With r2SCANh, we obtain for IrScO$_{4}$ (space group P2$_{1}$/c) a maximum atomic magnetic moment μ$_{max}$ of 0.77 μB, a magnetization of 0.00 T and an energy advantage of parallel spin alignment over the best alternative arrangement of -46 meV per magnetic atom.

With the study of doping limits (r2SCAN, against HSE06's band edges), we obtain for Al4SiC4 (space group P63cm) a Fermi-level limit for hole doping, measured upward from the top of the valence band of 1.24 eV.

With DFT (LDA), we obtain for a (310)-oriented surface of A15 Nb$_{3}$Te a work function of 4.2 eV.

Calculations on Mg$_{2}$Ge$_{2}$SbP$_{3}$ (space group C2) with DFT-HSE06 yield a total magnetic moment per atom of 0.0 μB/atom.

With DFT-r2SCAN, we obtain for Sn$_{4}$In$_{11}$ (space group P4$_{2}$/mnm) a total magnetic moment per atom of 0.0 μB/atom.

In the lab, As4S4 (α, monoclinic, P21/c) shows a density of 3.506 g/cm³. Calculations on tetraarsenic tetrasulfide (As$_{4}$S$_{4}$) (space group C2/c) with r2SCAN+rVV10 yield a mass per unit volume of 3.54 g/cm^3, a ΔE vs. competing phases of -8 meV per atom and a cohesive energy of the solid of 3.23 eV atom⁻¹.

Calculations on Na3AsSe3 (space group P213) with r2SCAN+rVV10 yield a mass per unit volume of 3.69 g/cm^3, a ΔE vs. competing phases of -42 meV per atom and a cohesive energy of the solid of 3.03 eV atom⁻¹.

With DFT-r2SCAN, we obtain for a (11$\bar{2}$0)-oriented surface of W$_{4}$Nb (space group R$\bar{3}$m) (remark: on (11−20), with the saddle 0.37 eV below the gas) a r2SCAN E$_{act}$ for surface dissociation of H$_{2}$O (gas-phase initial state) of 0.00 eV.

With DFT-r2SCAN, we obtain for a (110)-oriented surface of Sn$_{6}$CoSc$_{2}$ (space group Cmmm) (spin-unpolarized) a surface energy of 0.9 J/m^2.

Calculations on LiTa6O15 (space group Pmc21) with DFT-r2SCAN yield a ΔE$_{f}$ of -2.9 eV atom⁻¹.

Calculations on AlTlTe$_{2}$ (space group I4/mcm) with r2SCAN+rVV10 yield a total magnetic moment per atom of 0.0 μB/atom.

With DFT-r2SCAN, we obtain for the (110) surface of Ho2MgGe2 (space group P4/mbm) a surface energy of 1.4 J/m^2.